Calculated properties

At the r2SCAN level, interstitial Ir (Irᵢ) diffusion in hafnium (P6₃/mmc) shows a local magnetic moment on Ir in the transition state of 0 μB, a defect relaxation volume in the saddle-point configuration of 21.2 Å^3 and a minimum Ir-Hf distance at the transition state of 2.41 Å.